Calculated properties

Within PBEsol (partly with r2SCAN force constants) + T-matrix and Boltzmann transport, Zr on the Si site in 3C-SiC (electrically neutral) (remark: the same calculation in r2SCAN missed its lab check; may not be converged in the phonon mesh; rough, as it's largely extrapolated to long waves; from a small supercell, whose images affect the defect strongly) is found to have a lattice thermal conductivity at 300 K (1e21 defects/cm³) of 68.1 W/(m K).
Within HSE06 (partly with r2SCAN force constants) + T-matrix and Boltzmann transport, interstitial Si in wurtzite AlN (space group P63mc) (charge +2, no free-carrier scattering, averaged over directions) (remark: the same calculation in r2SCAN missed its lab check on dopants that give free carriers; the defect's scattering is probably a little low; rough, as a distortion around the defect is nearly unstable) is found to have a lattice thermal conductivity at 300 K (1e17 defects/cm³) of 338 W/(m K), a lattice thermal conductivity at 300 K (1e18 defects/cm³) of 322 W/(m K), a lattice thermal conductivity at 300 K (1e19 defects/cm³) of 255 W/(m K), a lattice thermal conductivity at 300 K (1e20 defects/cm³) of 113 W/(m K) and a lattice thermal conductivity at 300 K (1e21 defects/cm³) of 29.1 W/(m K).
A H interstitial defect in diamond cubic Si (space group #227) (defect charge +1, concentration 1e20 cm⁻³, carrier-phonon scattering not included) was studied in PBEsol (partly with r2SCAN force constants) + T-matrix and Boltzmann transport (remark: the same calculation in r2SCAN missed its lab check on dopants that give free carriers; rough, as an atom is too loosely held to be harmonic; rough, as it relaxed to another structure than r2SCAN's; that move may be an artifact of one k-point; rough, as its distortion may be an artifact of one k-point), where its lattice thermal conductivity at 300 K (with only the defect's force-constant change, as if it had no mass) equals 94.0 W/(m K).
Within PBEsol (partly with r2SCAN force constants) + T-matrix and Boltzmann transport, Sb on Al's site in alpha-Al2O3 (space group R-3c) (charge +2, no free-carrier scattering, 1e20 defects/cm³, averaged over directions) (remark: the same calculation in r2SCAN missed its lab check on dopants that give free carriers) is found to have a lattice thermal conductivity at 300 K (with only the defect's mass change) of 28.0 W/(m K).
Mo on the Ga site in corundum-type Ga$_{2}$O$_{3}$ (defects of charge +3, no scattering by free electrons or holes, mean over crystal directions) was studied in r2SCAN + T-matrix and Boltzmann transport (remark: this method missed its lab check on dopants that give free carriers; the defect's scattering is probably a little low; the change in the bonds probably reaches beyond the atoms calculated), where its lattice thermal conductivity at 300 K (1e17 defects/cm³) equals 16.3 W/(m K), its lattice thermal conductivity at 300 K (1e18 defects/cm³) equals 16.3 W/(m K), its lattice thermal conductivity at 300 K (1e19 defects/cm³) equals 15.9 W/(m K), its lattice thermal conductivity at 300 K (1e20 defects/cm³) equals 13.4 W/(m K) and its lattice thermal conductivity at 300 K (1e21 defects/cm³) equals 7.58 W/(m K).
Ta on In's site in zinc-blende InP (space group F-43m) (charge +2, no free-carrier scattering, 1e20 defects/cm³) was studied in r2SCAN + T-matrix and Boltzmann transport (remark: this method missed its lab check on dopants that give free carriers; the defect's scattering is probably a little low), where its lattice thermal conductivity at 300 K (free paths limited by boundaries to 20 nm) equals 3.61 W/(m K), its lattice thermal conductivity at 300 K (free paths limited by boundaries to 100 nm) equals 7.63 W/(m K) and its lattice thermal conductivity at 300 K (free paths limited by boundaries to 1000 nm) equals 14.5 W/(m K).
Within PBEsol (partly with r2SCAN force constants) + T-matrix and Boltzmann transport, a Ni interstitial defect in wurtzite GaN (space group #186) (q = +2, S = 2/2, without phonon–carrier scattering, n$_{def}$ = 1×10²⁰ cm⁻³) (remark: the same calculation in r2SCAN missed its lab check on dopants that give free carriers; the defect's scattering is probably a little low; leaves out scattering by the defect's spin or reorientation) is found to have a lattice thermal conductivity at 300 K (perpendicular to c) of 108 W/(m K) and a lattice thermal conductivity at 300 K (along c) of 99.1 W/(m K).
O on the N site in wurtzite InN (space group #186) (direction-averaged, q = +1, n$_{def}$ = 1e20 cm⁻³, carrier-phonon scattering not included) was studied in r2SCAN + T-matrix and Boltzmann transport (remark: this method missed its lab check on dopants that give free carriers), where its lattice thermal conductivity at 300 K (with only the defect's mass change) equals 117 W/(m K).
Within r2SCAN + T-matrix and Boltzmann transport, Al on Si's site in β-Si3N4 (space group P63/m) (charge -1, no free-carrier scattering, 1e20 defects/cm³, averaged over directions) (remark: this method missed its lab check on dopants that give free carriers; the defect's scattering is probably a little low; this method makes the pure crystal's conductivity far too high) is found to have a lattice thermal conductivity at 300 K (free paths limited by boundaries to 20 nm) of 22.3 W/(m K), a lattice thermal conductivity at 300 K (free paths limited by boundaries to 100 nm) of 53.4 W/(m K) and a lattice thermal conductivity at 300 K (free paths limited by boundaries to 1000 nm) of 110 W/(m K).
Ru on the Si site in zincblende Ge$_{0.5}$Si$_{0.5}$ (space group #216) (ordered approximant, 1×10²⁶ neutral defects/m³) was studied in PBEsol (partly with r2SCAN force constants) + T-matrix and Boltzmann transport (remark: the same calculation in r2SCAN missed its lab check; from a small supercell, whose images affect the defect strongly; the real, disordered material conducts heat much less well), where its lattice thermal conductivity at 300 K (with only the defect's mass change) equals 61.3 W/(m K) and its lattice thermal conductivity at 300 K (with only the defect's force-constant change) equals 72.3 W/(m K).
Within HSE06 (partly with r2SCAN force constants) + T-matrix and Boltzmann transport, Mo on the B site in zincblende BP (space group #216) (+1 charge state with 2 unpaired e⁻, excluding scattering by free carriers) (remark: the same calculation in r2SCAN missed its lab check on dopants that give free carriers; leaves out scattering by the defect's spin or reorientation; rough, as it's largely extrapolated to long waves; from a small supercell, whose images affect the defect strongly) is found to have a lattice thermal conductivity at 300 K (1e21 defects/cm³) of 38.9 W/(m K).
C on the Ga site in zincblende GaAs (space group #216) (uncharged, spin moment 1 μ$_{B}$ per defect, 1e20 defects per cm³) was studied in PBEsol (partly with r2SCAN force constants) + T-matrix and Boltzmann transport (remark: the same calculation in r2SCAN missed its lab check; leaves out scattering by the defect's spin or reorientation; the change in the bonds probably reaches beyond the atoms calculated; from a small supercell, whose images affect the defect strongly), where its lattice thermal conductivity at 300 K (with only the defect's mass change) equals 31.0 W/(m K) and its lattice thermal conductivity at 300 K (with only the defect's force-constant change) equals 27.4 W/(m K).